trigonal HfZr2N3 (space group P-3m1) was studied in GGA-PBE, where its density of states within about 0.2 eV of the Fermi level equals 0.314 states/eV per atom.

Within GGA-PBE, the (11-20) surface of γ-MoC (space group P-6m2) (7.2 Å film) is found to have a density of states within about 0.2 eV of the Fermi level of 0.473 states/eV per atom.

The (010) face of orthorhombic SrCaPt2Cd (space group Imm2) (11.7 Å slab) was studied in GGA-PBEsol, where its density of states within about 0.2 eV of the Fermi level equals 0.426 states/eV per atom.

Within LDA (VWN), trigonal ZrTe2 (space group P-3m1) is found to have a density of states within about 0.2 eV of the Fermi level of 0.344 states/eV per atom and a mean Fermi velocity of 5.334 10⁵ m/s.